Simulation summary

orthorhombic Sc₂ClF₅ (No. 38); r2SCAN+rVV10; rigidity modulus: 19.5 GPa; Young's modulus: 52.2 GPa
hexagonal YNi₃Al₂ (No. 191); PBE; rigidity modulus: 61.7 GPa; Young's modulus: 159 GPa
orthorhombic TaCoP (No. 62); r2SCAN; rigidity modulus: 134.4 GPa; Young's modulus: 345 GPa
cubic Hf₃Sn (No. 221); r2SCAN; rigidity modulus: 58 GPa; Young's modulus: 149 GPa
orthorhombic ReB (No. 63); PBE; rigidity modulus: 112 GPa; Young's modulus: 303 GPa
orthorhombic TiFeGe (No. 62), spin-unpolarized; r2SCAN; rigidity modulus: 83 GPa; Young's modulus: 215 GPa
cubic Mg₃Pd (No. 225); PBE; rigidity modulus: 22 GPa; Young's modulus: 60 GPa
rhombohedral La₃MnAs₃O (No. 160); r2SCAN; rigidity modulus: 41 GPa; Young's modulus: 104 GPa
monoclinic EuSiN₂ (No. 14); PBE; rigidity modulus: 32.6 GPa; Young's modulus: 88 GPa
orthorhombic TaOsSi (No. 62); r2SCAN; rigidity modulus: 125 GPa; Young's modulus: 326 GPa
monoclinic ordered K₀.₅Na₀.₅BeF₃ (No. 12); r2SCAN; rigidity modulus: 15 GPa; Young's modulus: 39.1 GPa
tetragonal Na₂TiGeO₅ (No. 129); r2SCAN; rigidity modulus: 48.4 GPa; Young's modulus: 124 GPa
orthorhombic KMnCl₃ (No. 62); r2SCAN+U+rVV10; rigidity modulus: 16 GPa; Young's modulus: 42 GPa
cubic K₂NaYF₆; r2SCAN; rigidity modulus: 21 GPa; Young's modulus: 54 GPa
NaLuF4 (P3); r2SCAN; rigidity modulus: 48.3 GPa; Young's modulus: 123 GPa
orthorhombic BiReO₄ (No. 63); r2SCAN+rVV10; rigidity modulus: 70 GPa; Young's modulus: 181 GPa
rhombohedral K₂Mg(CO₃)₂ (No. 166); r2SCAN; rigidity modulus: 28 GPa; Young's modulus: 73 GPa
diopside (CaMgSi2O6) (C2/c); r2SCAN; rigidity modulus: 74 GPa; Young's modulus: 182 GPa [measured: shear modulus 63.7 GPa (diopside, 298 K, average over crystal directions), Young's modulus 165 GPa (diopside, polycrystal, quasi-isotropic average)]
hexagonal ZrVS₂ (No. 194); r2SCAN; rigidity modulus: 81 GPa; Young's modulus: 198 GPa
Cd3As2 (Pn-3m); r2SCAN+rVV10; rigidity modulus: 18 GPa; Young's modulus: 48 GPa [measured: Cd3As2 (I41/acd): Young's modulus 43.6 GPa (polycrystal, ultrasonic wave velocities)]
cotunnite-type BaI₂; r2SCAN+rVV10; rigidity modulus: 10 GPa; Young's modulus: 25 GPa
monoclinic Ca₃Ga₂P₄ (No. 15); r2SCAN; rigidity modulus: 37 GPa; Young's modulus: 92 GPa
C15 ZrMn₂ (No. 227), spin-unpolarized; PBE; rigidity modulus: 29 GPa; Young's modulus: 82 GPa
defect chalcopyrite MnGa₂Se₄; r2SCAN+rVV10; rigidity modulus: 22 GPa; Young's modulus: 56 GPa